DFT results

Within scalar-relativistic r2SCAN, the Rb–Ir pair (neutral atoms, isolated) (lowest electronic state found, spin-unrestricted) is found to have a ⟨S²⟩ value at R = 0.35 Å of 6.05, a ⟨S²⟩ value at R = 0.4 Å of 2.01, a ⟨S²⟩ value at R = 0.45 Å of 0.00, a ⟨S²⟩ value at R = 0.5 Å of 0.00, a ⟨S²⟩ value at R = 0.6 Å of 0.00 and a ⟨S²⟩ value at R = 0.7 Å of 0.00.
Within scalar-relativistic r2SCAN, the Mg–Al pair (neutral atoms, isolated) (lowest electronic state found, spin-unrestricted) is found to have a ⟨S²⟩ value at R = 1.4 Å of 3.75, a ⟨S²⟩ value at R = 1.5 Å of 3.75, a ⟨S²⟩ value at R = 1.6 Å of 3.75, a ⟨S²⟩ value at R = 1.8 Å of 3.76, a ⟨S²⟩ value at R = 2 Å of 3.76 and a ⟨S²⟩ value at R = 2.2 Å of 0.82.
Within scalar-relativistic r2SCAN, the As–Pb pair (neutral atoms, isolated) (lowest electronic state found, spin-unrestricted) is found to have a ⟨S²⟩ value at R = 1.4 Å of 0.76, a ⟨S²⟩ value at R = 1.5 Å of 0.76, a ⟨S²⟩ value at R = 1.6 Å of 0.76, a ⟨S²⟩ value at R = 1.8 Å of 0.76, a ⟨S²⟩ value at R = 2 Å of 0.76 and a ⟨S²⟩ value at R = 2.2 Å of 0.76.
Within scalar-relativistic r2SCAN, the N–Cr pair (neutral atoms, isolated) (lowest electronic state found, spin-unrestricted) is found to have a ⟨S²⟩ value at R = 0.35 Å of 0.75, a ⟨S²⟩ value at R = 0.4 Å of 0.75, a ⟨S²⟩ value at R = 0.45 Å of 0.75, a ⟨S²⟩ value at R = 0.5 Å of 0.75, a ⟨S²⟩ value at R = 0.6 Å of 3.75 and a ⟨S²⟩ value at R = 0.7 Å of 3.75.
the K–Hg pair (neutral atoms, isolated) (lowest electronic state found, spin-unrestricted) was studied in scalar-relativistic r2SCAN, where its ⟨S²⟩ value at R = 0.3 Å equals 0.75, its ⟨S²⟩ value at R = 0.35 Å equals 0.75, its ⟨S²⟩ value at R = 0.4 Å equals 0.75, its ⟨S²⟩ value at R = 0.45 Å equals 0.76, its ⟨S²⟩ value at R = 0.5 Å equals 3.76 and its ⟨S²⟩ value at R = 0.6 Å equals 3.75.
a system of two uncharged S atoms in free space (lowest electronic state found, spin-unrestricted) was studied in scalar-relativistic r2SCAN, where its ⟨S²⟩ value at R = 0.15 Å equals 0.00, its ⟨S²⟩ value at R = 0.2 Å equals 0.00, its ⟨S²⟩ value at R = 0.25 Å equals 0.00, its ⟨S²⟩ value at R = 0.3 Å equals 0.00, its ⟨S²⟩ value at R = 0.35 Å equals 0.00 and its ⟨S²⟩ value at R = 0.4 Å equals 1.00.
the N–Pb pair (neutral atoms, isolated) (lowest electronic state found, spin-unrestricted) was studied in scalar-relativistic r2SCAN, where its ⟨S²⟩ value at R = 1.8 Å equals 0.80 and its ⟨S²⟩ value at R = 2 Å equals 0.86.
Within scalar-relativistic r2SCAN, an isolated pair of neutral Fe and Sr atoms (lowest electronic state found, spin-unrestricted) is found to have a ⟨S²⟩ value at R = 0.25 Å of 2.01, a ⟨S²⟩ value at R = 0.3 Å of 2.01, a ⟨S²⟩ value at R = 0.35 Å of 0.00, a ⟨S²⟩ value at R = 0.4 Å of 6.01, a ⟨S²⟩ value at R = 0.45 Å of 6.00 and a ⟨S²⟩ value at R = 0.5 Å of 2.01.
the Tc–Hg pair (neutral atoms, isolated) (lowest electronic state found, spin-unrestricted) was studied in scalar-relativistic r2SCAN, where its ⟨S²⟩ value at R = 0.9 Å equals 3.76, its ⟨S²⟩ value at R = 1 Å equals 3.76, its ⟨S²⟩ value at R = 1.1 Å equals 3.76, its ⟨S²⟩ value at R = 1.2 Å equals 3.76, its ⟨S²⟩ value at R = 1.3 Å equals 3.76 and its ⟨S²⟩ value at R = 1.4 Å equals 3.76.
the S–Sr pair (neutral atoms, isolated) (lowest electronic state found, spin-unrestricted) was studied in scalar-relativistic r2SCAN, where its ⟨S²⟩ value at R = 0.2 Å equals 0.00, its ⟨S²⟩ value at R = 0.25 Å equals 0.00, its ⟨S²⟩ value at R = 0.3 Å equals 0.00, its ⟨S²⟩ value at R = 0.35 Å equals 0.00, its ⟨S²⟩ value at R = 0.4 Å equals 0.00 and its ⟨S²⟩ value at R = 0.45 Å equals 0.00.
Within scalar-relativistic r2SCAN, an isolated pair of neutral Ne and Nb atoms (lowest electronic state found, spin-unrestricted) is found to have a ⟨S²⟩ value at R = 1.1 Å of 0.76, a ⟨S²⟩ value at R = 1.2 Å of 0.76, a ⟨S²⟩ value at R = 1.3 Å of 3.80, a ⟨S²⟩ value at R = 1.4 Å of 8.75, a ⟨S²⟩ value at R = 1.5 Å of 8.75 and a ⟨S²⟩ value at R = 1.6 Å of 8.75.
the Ba–La pair (neutral atoms, isolated) (lowest electronic state found, spin-unrestricted) was studied in scalar-relativistic r2SCAN, where its ⟨S²⟩ value at R = 1.4 Å equals 8.76, its ⟨S²⟩ value at R = 1.5 Å equals 8.76, its ⟨S²⟩ value at R = 1.6 Å equals 8.76, its ⟨S²⟩ value at R = 1.8 Å equals 3.76, its ⟨S²⟩ value at R = 2 Å equals 3.76 and its ⟨S²⟩ value at R = 2.2 Å equals 3.77.
the Pd–Au pair (neutral atoms, isolated) (lowest electronic state found, spin-unrestricted) was studied in scalar-relativistic r2SCAN, where its ⟨S²⟩ value at R = 0.9 Å equals 0.77, its ⟨S²⟩ value at R = 1 Å equals 0.76, its ⟨S²⟩ value at R = 1.1 Å equals 8.76, its ⟨S²⟩ value at R = 1.2 Å equals 8.76, its ⟨S²⟩ value at R = 1.3 Å equals 1.44 and its ⟨S²⟩ value at R = 1.4 Å equals 0.84.
Within scalar-relativistic r2SCAN, an isolated pair of neutral Zn and As atoms (lowest electronic state found, spin-unrestricted) is found to have a ⟨S²⟩ value at R = 0.6 Å of 0.75, a ⟨S²⟩ value at R = 0.7 Å of 0.75, a ⟨S²⟩ value at R = 0.8 Å of 0.76, a ⟨S²⟩ value at R = 0.9 Å of 0.76, a ⟨S²⟩ value at R = 1 Å of 0.76 and a ⟨S²⟩ value at R = 1.1 Å of 0.76.
Within scalar-relativistic r2SCAN, the Si–Hf pair (neutral atoms, isolated) (lowest electronic state found, spin-unrestricted) is found to have a ⟨S²⟩ value at R = 2 Å of 0.40 and a ⟨S²⟩ value at R = 2.2 Å of 0.15.
Within scalar-relativistic r2SCAN, the Y–Tl pair (neutral atoms, isolated) (lowest electronic state found, spin-unrestricted) is found to have a ⟨S²⟩ value at R = 1.4 Å of 2.01, a ⟨S²⟩ value at R = 1.5 Å of 2.01, a ⟨S²⟩ value at R = 1.6 Å of 2.01, a ⟨S²⟩ value at R = 1.8 Å of 2.01, a ⟨S²⟩ value at R = 2 Å of 2.02 and a ⟨S²⟩ value at R = 2.2 Å of 2.50.
Within scalar-relativistic r2SCAN, the V–Lu pair (neutral atoms, isolated) (lowest electronic state found, spin-unrestricted) is found to have a ⟨S²⟩ value at R = 2.2 Å of 12.04.
Within scalar-relativistic r2SCAN, the Be–Ir pair (neutral atoms, isolated) (lowest electronic state found, spin-unrestricted) is found to have a ⟨S²⟩ value at R = 1.6 Å of 0.91.
Within scalar-relativistic r2SCAN, the Sc–Tl pair (neutral atoms, isolated) (lowest electronic state found, spin-unrestricted) is found to have a ⟨S²⟩ value at R = 2.2 Å of 2.46, a ⟨S²⟩ value at R = 2.4 Å of 2.39 and a ⟨S²⟩ value at R = 2.6 Å of 2.35.
the Mn–As pair (neutral atoms, isolated) (lowest electronic state found, spin-unrestricted) was studied in scalar-relativistic r2SCAN, where its ⟨S²⟩ value at R = 2 Å equals 6.71 and its ⟨S²⟩ value at R = 2.2 Å equals 6.95.
Within scalar-relativistic r2SCAN, the Mg–Sn pair (neutral atoms, isolated) (lowest electronic state found, spin-unrestricted) is found to have a ⟨S²⟩ value at R = 1.8 Å of 2.08, a ⟨S²⟩ value at R = 2 Å of 2.11, a ⟨S²⟩ value at R = 2.2 Å of 2.12 and a ⟨S²⟩ value at R = 2.4 Å of 2.13.
the Li–Sr pair (neutral atoms, isolated) (lowest electronic state found, spin-unrestricted) was studied in scalar-relativistic r2SCAN, where its ⟨S²⟩ value at R = 0.8 Å equals 3.76, its ⟨S²⟩ value at R = 0.9 Å equals 3.75, its ⟨S²⟩ value at R = 1 Å equals 3.75, its ⟨S²⟩ value at R = 1.1 Å equals 3.75, its ⟨S²⟩ value at R = 1.2 Å equals 3.75 and its ⟨S²⟩ value at R = 1.3 Å equals 3.75.
the Al–W pair (neutral atoms, isolated) (lowest electronic state found, spin-unrestricted) was studied in scalar-relativistic r2SCAN, where its ⟨S²⟩ value at R = 0.25 Å equals 0.77, its ⟨S²⟩ value at R = 0.3 Å equals 0.76, its ⟨S²⟩ value at R = 0.35 Å equals 0.76, its ⟨S²⟩ value at R = 0.4 Å equals 0.76, its ⟨S²⟩ value at R = 0.45 Å equals 0.75 and its ⟨S²⟩ value at R = 0.5 Å equals 1.12.
Within scalar-relativistic r2SCAN, the Cu–Ir pair (neutral atoms, isolated) (lowest electronic state found, spin-unrestricted) is found to have a ⟨S²⟩ value at R = 1.4 Å of 0.00, a ⟨S²⟩ value at R = 1.5 Å of 0.00, a ⟨S²⟩ value at R = 1.6 Å of 2.02, a ⟨S²⟩ value at R = 1.8 Å of 2.02, a ⟨S²⟩ value at R = 2 Å of 2.02 and a ⟨S²⟩ value at R = 2.2 Å of 2.02.
the Cs–La pair (neutral atoms, isolated) (lowest electronic state found, spin-unrestricted) was studied in scalar-relativistic r2SCAN, where its ⟨S²⟩ value at R = 2.4 Å equals 2.47, its ⟨S²⟩ value at R = 2.6 Å equals 2.47, its ⟨S²⟩ value at R = 2.8 Å equals 6.01, its ⟨S²⟩ value at R = 3 Å equals 6.01 and its ⟨S²⟩ value at R = 3.25 Å equals 2.30.
the Zn–Kr pair (neutral atoms, isolated) (lowest electronic state found, spin-unrestricted) was studied in scalar-relativistic r2SCAN, where its ⟨S²⟩ value at R = 2 Å equals 0.00, its ⟨S²⟩ value at R = 2.2 Å equals 0.00, its ⟨S²⟩ value at R = 2.4 Å equals 0.00, its ⟨S²⟩ value at R = 2.6 Å equals 0.00, its ⟨S²⟩ value at R = 2.8 Å equals 0.00 and its ⟨S²⟩ value at R = 3 Å equals 0.00.
Within scalar-relativistic r2SCAN, the Kr–Ta pair (neutral atoms, isolated) (lowest electronic state found, spin-unrestricted) is found to have a ⟨S²⟩ value at R = 1.4 Å of 3.76, a ⟨S²⟩ value at R = 1.5 Å of 3.77, a ⟨S²⟩ value at R = 1.6 Å of 3.77, a ⟨S²⟩ value at R = 1.8 Å of 3.79, a ⟨S²⟩ value at R = 2 Å of 3.79 and a ⟨S²⟩ value at R = 2.2 Å of 8.76.
Within scalar-relativistic r2SCAN, a system of two uncharged Si atoms in free space (lowest electronic state found, spin-unrestricted) is found to have a ⟨S²⟩ value at R = 0.4 Å of 2.01, a ⟨S²⟩ value at R = 0.45 Å of 2.03, a ⟨S²⟩ value at R = 0.5 Å of 0.40, a ⟨S²⟩ value at R = 0.6 Å of 0.00, a ⟨S²⟩ value at R = 0.7 Å of 0.00 and a ⟨S²⟩ value at R = 0.8 Å of 0.00.
the Zr–Nb pair (neutral atoms, isolated) (lowest electronic state found, spin-unrestricted) was studied in scalar-relativistic r2SCAN, where its ⟨S²⟩ value at R = 1.3 Å equals 0.75, its ⟨S²⟩ value at R = 1.4 Å equals 0.75, its ⟨S²⟩ value at R = 1.5 Å equals 0.75, its ⟨S²⟩ value at R = 1.6 Å equals 0.75, its ⟨S²⟩ value at R = 1.8 Å equals 1.76 and its ⟨S²⟩ value at R = 2 Å equals 3.79.
the Sc–Te pair (neutral atoms, isolated) (lowest electronic state found, spin-unrestricted) was studied in scalar-relativistic r2SCAN, where its ⟨S²⟩ value at R = 0.6 Å equals 0.76, its ⟨S²⟩ value at R = 0.7 Å equals 0.76, its ⟨S²⟩ value at R = 0.8 Å equals 0.76, its ⟨S²⟩ value at R = 0.9 Å equals 0.75, its ⟨S²⟩ value at R = 1 Å equals 0.75 and its ⟨S²⟩ value at R = 1.1 Å equals 3.76.
Within scalar-relativistic r2SCAN, the Br–Tc pair (neutral atoms, isolated) (lowest electronic state found, spin-unrestricted) is found to have a ⟨S²⟩ value at R = 1.3 Å of 0.00, a ⟨S²⟩ value at R = 1.4 Å of 0.00, a ⟨S²⟩ value at R = 1.5 Å of 2.01, a ⟨S²⟩ value at R = 1.6 Å of 6.02, a ⟨S²⟩ value at R = 1.8 Å of 6.03 and a ⟨S²⟩ value at R = 2 Å of 6.02.
Within scalar-relativistic r2SCAN, an isolated pair of neutral H and F atoms (lowest electronic state found, spin-unrestricted) is found to have a ⟨S²⟩ value at R = 0.6 Å of 0.00, a ⟨S²⟩ value at R = 0.7 Å of 0.00 and a ⟨S²⟩ value at R = 0.8 Å of 0.00.